[r²SCAN+rVV10] Na₂MgSnSe₄ (space group P4/nbm, no. 125): bulk modulus B0 = 30 GPa
[r²SCAN+rVV10] SrThSb (space group I4/mmm, no. 139): bulk modulus B0 = 50 GPa